r2SCAN meta-GGA gives Ge$_{Al}$ (next to 6 Al, 2 Pt and 6 Rh) in Rh$_5$PtAl$_6$ (space group C2/m, #12) (1 in 18) a substitution energy of 1.99 eV.

PET-OMat-S (machine-learned potential) gives Si$_{Al}$ (next to 6 Al, 3 Cu and 3 Ti) in Ti$_2$CuAl (space group P3m1, #156) (1 in 8) a substitution energy of 0.01 eV.